Simulation summary

When tetragonal AlLa3 (I4/mmm) is calculated with PET-OMAD-S (machine-learned potential), the ΔHf is -0.27 eV/atom. When orthorhombic PtTa (Pmma) is calculated with PET-OMat-S (machine-learned potential), the ΔHf is -0.64 eV/atom. When orthorhombic HfN4TaTi2 (Pmm2) is calculated with PET-MAD-S 1.6 (machine-learned potential), the ΔHf is -1.76 eV/atom. We ran r2SCAN meta-GGA on tetragonal MgRh3Ti2 (P4/mmm) and found that its ΔHf is -0.83 eV/atom. We ran DFT (PBEsol) on cubic AlHfIrMg (F-43m) and found that its ΔHf is -0.51 eV/atom. We ran PET-MAD-S 1.6 (machine-learned potential) on tetragonal Al2CTi6 (P4/mmm) and found that its ΔHf is -0.52 eV/atom. When monoclinic HfN2O4TiY2 (C2) is calculated with mBEEF, the ΔHf is -3.02 eV/atom. We ran AM05 on tetragonal AuNi (P4/nmm) (remark: doubtful: it includes the strain energy of another functional's geometry) and found that its ΔHf is 0.09 eV/atom. We ran vdW-DF3-opt2 on LaPdIn2Si (Imm2) and found that its ΔHf is -0.54 eV/atom. When rhombohedral Ca3GeS8Sr3 (R-3m) is calculated with r2SCAN meta-GGA, the ΔHf is -1.98 eV/atom. When HfTi2In (Pmmm) is calculated with r2SCAN meta-GGA, the ΔHf is -0.12 eV/atom. When monoclinic LaSbSeY (P2/m) is calculated with r2SCAN meta-GGA, the ΔHf is -1.78 eV/atom. When Zr2PtS4Se2 (C2/m) is calculated with r2SCAN+D3(BJ), the ΔHf is -1.32 eV/atom. When NbTi3C4 (Pmmm) is calculated with DFT (PBEsol), the ΔHf is -0.88 eV/atom. We ran HSE06 hybrid DFT on tetragonal Au4La (I4/mmm) and found that its ΔHf is -0.58 eV/atom. When tetragonal AlCaCu (P4/nmm) is calculated with r2SCAN+SOC, the ΔHf is -0.28 eV/atom. We ran vdW-DF-cx on Mn3Pb (Fm-3m) (remark: not the ground state; doubtful: it includes the strain energy of another functional's geometry) and found that its ΔHf is 0.71 eV/atom. When orthorhombic Hf4InNb4Zn (Cmmm) is calculated with HSE06 hybrid DFT, the ΔHf is -0.11 eV/atom. We ran r2SCAN+SOC on monoclinic CdCu2SeSiTe3 (Cm) (remark: doubtful: it includes the strain energy of another functional's geometry) and found that its ΔHf is -0.27 eV/atom. When CaOsO4 (I41/a) is calculated with r2SCAN meta-GGA (remark: doubtful: two programs disagree under PBEsol), the ΔHf is -1.86 eV/atom. We ran BLYP on tetragonal Al3FeIr2 (P4/mmm) (remark: doubtful: it includes the strain energy of another functional's geometry) and found that its ΔHf is -0.77 eV/atom. We ran r2SCAN meta-GGA on tetragonal Ag8HfSc (P4/m) and found that its ΔHf is -0.10 eV/atom. We ran DFT (PBEsol) on ZnCN2 (R-3m) and found that its ΔHf is -0.05 eV/atom. We ran r2SCAN+SOC on rhombohedral Ca3GeN3 (R-3) and found that its ΔHf is -0.99 eV/atom.